Formula & Symmetry & System & Theory & Result \\
\hline
Sr$_{4}$ZnIn & No. 123 & neutral boron at an interstitial site, 24-atom cell & PBEsol & mean density of states in a window of roughly ±0.4 eV centred on E$_{F}$ 0.816 states/eV per atom \\
RhCo$_{2}$Ni$_{9}$ & No. 123 & - & r²SCAN+rVV10 & mean density of states in a window of roughly ±0.4 eV centred on E$_{F}$ 1.068 states/eV per atom; near-E$_{F}$ spin polarization -70.34 %; highest spin moment of any atom 2.052 μB \\